DFT results

Crystal & System & Functional & Remark & Smallest bond length d(Ru–Al) [angstrom] & Longest Ru-Al bond distance [angstrom] & Ru-Ru bond length (min) [angstrom] & Longest Ru–Ru bond [angstrom] & Ru–Si bond length to the adsorbate [angstrom] \\
\hline
bare RuAl(110) surface & surface Ru atom (bonded to 6 Al and 4 Ru, and to Si of the adsorbate; 0.1 Å above the adsorbate-free surface's top heavy atom) beside reacted SiH2 (split into SiH (on Ru) and H (on Ru)), coverage 1.00 per nm² & r²SCAN+rVV10 & other products may be lower & 2.56 & 2.64 & 2.89 & 3.09 & 2.27 \\